Simulation summary

When Mo12Sn3Pb in Fm-3 is calculated with DFT-PBEsol, the density of states within about 0.4 eV of the Fermi energy is 0.581 states/eV per atom and the alloy formation enthalpy from the Pm$\bar{3}$n parent compounds Mo$_3$Sn and Mo$_3$Pb is -0.340 meV per atom.
When Au$_5$Ga$_2$Pb$_2$ in C2/m, #12 is calculated with r2SCAN+SOC, the density of states within about 0.4 eV of the Fermi energy is 0.338 states/eV per atom.
When substitutional Hf on the Ta site (Hf$_{Ta}$) (next to 5 Ru and 3 Ta) in Ta$_2$Ru in P$\bar{3}$m1, #164 (1 in 24) is calculated with DFT-r2SCAN, the density of states within about 0.4 eV of the Fermi energy is 0.432 states/eV per atom.
When Ni8CuRhAl10 in I4/mmm is calculated with DFT-PBEsol, the density of states within about 0.4 eV of the Fermi energy is 0.424 states/eV per atom and the alloy formation enthalpy from the P4/mmm parent compounds Ni$_4$RhAl$_5$ and Ni$_4$CuAl$_5$ is 2.134 meV per atom.
When Sc5SnTe5 in C2/m is calculated with SOGGA, the density of states within about 0.4 eV of the Fermi energy is 0.319 states/eV per atom.
When La2Zn4GaAl3 in P-4m2 is calculated with r2SCAN+SOC, the density of states within about 0.4 eV of the Fermi energy is 0.286 states/eV per atom.
We ran rev-vdW-DF2 on substitutional Y (Y$_{Ta}$) in bcc Ta (1 in 32) and found that its density of states within about 0.4 eV of the Fermi energy is 1.326 states/eV per atom.
We ran DFT-r2SCAN on substitutional Au on the Ir site (Au$_{Ir}$) in ZrIr$_2$Cu in P4/mmm, #123 (6.25% Au) and found that its density of states within about 0.4 eV of the Fermi energy is 0.586 states/eV per atom.
We ran DFT-PBEsol on a neutral Si vacancy in Y3CoAl3Si2 in P31m (27-atom cell) and found that its density of states within about 0.4 eV of the Fermi energy is 0.441 states/eV per atom.
When a neutral Ar interstitial defect (Ar$_{i}$) in Sc$_3$ZnO in Pm$\bar{3}$m, #221 (40-atom cell) is calculated with DFT (LDA), the density of states within about 0.4 eV of the Fermi energy is 0.552 states/eV per atom.
We ran r2SCAN+SOC on Al substituting for Si in TaVSi in Pnma (1 in 8) and found that its density of states within about 0.4 eV of the Fermi energy is 0.381 states/eV per atom.
We ran SG4 on Sr substituting for Ba in BaZn2GeSi in I4mm (1 in 5) and found that its density of states within about 0.4 eV of the Fermi energy is 0.200 states/eV per atom.
We ran DFT-PBEsol on substitutional Li on the Ni site (Li$_{Ni}$) in PtNi$_3$ in P6$_3$/mmc, #194 (1 in 18) and found that its density of states within about 0.4 eV of the Fermi energy is 1.518 states/eV per atom, its DOS spin polarization near E$_F$ is -54.52 %, its net spin magnetic moment per cell is 13.53 μB and its maximum local spin moment is 0.717 μB.
When a neutral Ba vacancy (16-fold site) in Ba5Al5Si in P-6m2 (44-atom cell) is calculated with DFT-PBEsol, the density of states within about 0.4 eV of the Fermi energy is 0.583 states/eV per atom.
We ran DFT (LDA) on substitutional Zn on the Fe site (Zn$_{Fe}$) in Ba$_3$Fe$_2$SnO$_9$ in P4/mmm, #123 (1 in 4) and found that its density of states within about 0.4 eV of the Fermi energy is 0.265 states/eV per atom, its net spin magnetic moment per cell is 10.03 μB and its maximum local spin moment is 2.741 μB.
We ran DFT-PBEsol on substitutional Ag on the Co site (Ag$_{Co}$) (next to 8 Fe and 4 Pt) in Fe$_6$Co$_3$Pt$_4$Ni$_3$ in Cmmm, #65 (1 in 6) and found that its density of states within about 0.4 eV of the Fermi energy is 0.845 states/eV per atom, its DOS spin polarization near E$_F$ is -40.19 %, its net spin magnetic moment per cell is 49.05 μB and its maximum local spin moment is 2.891 μB.
We ran revTPSS on NbMo2RuN4 in P3m1 and found that its density of states within about 0.4 eV of the Fermi energy is 0.469 states/eV per atom.
When a neutral vacant Ta site (Va$_{Ta}$) in TaPtS$_2$Se$_2$ in P3m1, #156 (24-atom cell) is calculated with DFT (LDA), the density of states within about 0.4 eV of the Fermi energy is 0.330 states/eV per atom.
When Hf3C2N in C2/m is calculated with DFT-PBEsol, the density of states within about 0.4 eV of the Fermi energy is 0.170 states/eV per atom.
When a neutral Au-on-Cu antisite defect (Au$_{Cu}$) in CuAuSn in F$\bar{4}$3m, #216 (24-atom cell) is calculated with DFT-PBEsol, the density of states within about 0.4 eV of the Fermi energy is 0.344 states/eV per atom.
When Hg substituting for Ga in ScAuGa in P-6m2 (1 in 12) is calculated with DFT-HSE06, the density of states within about 0.4 eV of the Fermi energy is 0.305 states/eV per atom.
We ran SG4 on substitutional Cl on the Te site (Cl$_{Te}$) in a sheet of Sc$_2$PTe$_2$ (12.5% Cl) and found that its density of states within about 0.4 eV of the Fermi energy is 0.433 states/eV per atom.
We ran DFT-r2SCAN on VRh$_2$Ga in I4/mmm, #139 and found that its density of states within about 0.4 eV of the Fermi energy is 0.617 states/eV per atom, its DOS spin polarization near E$_F$ is 46.47 % and its maximum local spin moment is 0.860 μB.
When substitutional Ag on the Ta site (Ag$_{Ta}$) (6-fold site) in Ta$_3$B$_2$ in P4/mbm, #127 (1 in 24) is calculated with DFT-PBEsol, the density of states within about 0.4 eV of the Fermi energy is 0.318 states/eV per atom.
When a neutral Rh-on-Pd antisite defect (Rh$_{Pd}$) in RhPdCuAl in F$\bar{4}$3m, #216 (32-atom cell) is calculated with DFT-PBEsol, the density of states within about 0.4 eV of the Fermi energy is 0.498 states/eV per atom.
When substitutional Pt on the Cr site (Pt$_{Cr}$) in CrIr$_3$ in Pm$\bar{3}$m, #221 (11.1% Pt) is calculated with DFT-r2SCAN, the density of states within about 0.4 eV of the Fermi energy is 0.756 states/eV per atom, the DOS spin polarization near E$_F$ is 24.94 %, the net spin magnetic moment per cell is 11.46 μB and the maximum local spin moment is 2.466 μB.
We ran DFT-r2SCAN on BaOsFeO$_6$ in P312, #149 (remark: doubtful: the run may have ended in a false, metastable or unconverged electronic or spin state) and found that its density of states within about 0.4 eV of the Fermi energy is 0.378 states/eV per atom, its DOS spin polarization near E$_F$ is -68.97 % and its maximum local spin moment is 1.621 μB.
We ran HISS on a neutral vacant Se site (Va$_{Se}$) (site 3 of 6) in TiMo$_2$Se$_6$ in P3m1, #156 (36-atom cell) and found that its density of states within about 0.4 eV of the Fermi energy is 0.105 states/eV per atom.
We ran DFT-PBEsol on Ta$_5$Nb$_2$C$_7$ in R$\bar{3}$m, #166 and found that its density of states within about 0.4 eV of the Fermi energy is 0.320 states/eV per atom.
We ran DFT-HSE06 on Cu substituting for Zn in CaZnGe in P63/mmc (1 in 8) and found that its density of states within about 0.4 eV of the Fermi energy is 0.178 states/eV per atom.
We ran optB88-vdW on a neutral vacant Ti site (Va$_{Ti}$) (site 1 of 2) in ZnPbTi$_4$N$_2$ in P$\bar{6}$m2, #187 (32-atom cell) and found that its density of states within about 0.4 eV of the Fermi energy is 0.622 states/eV per atom.
When a neutral Zn-on-In antisite defect (Zn$_{In}$) in ZrRhZnIn in F$\bar{4}$3m, #216 (32-atom cell) is calculated with AM05, the density of states within about 0.4 eV of the Fermi energy is 0.473 states/eV per atom.